* HfTiN₂O in I4mm, no. 107: SCAN computed direct gap Eg,dir 1.765 eV
* CdAlGaSe3Te in P1: HSE computed direct gap Eg,dir 2.520 eV
* ordered Mg₀.₂₅Hg₀.₂₅Zn₀.₅Se in P-4m2, no. 115, -4.5% (001) biaxial strain, out-of-plane dimension fixed: HSE computed direct gap Eg,dir 1.901 eV, elastic strain energy 42.38 meV atom⁻¹, ⟨σ∥⟩ (tension positive) -6.532 GPa
* Al₆PAs₅ in P-4m2, no. 115: GW (G0W0@r2SCAN) computed direct gap Eg,dir 2.238 eV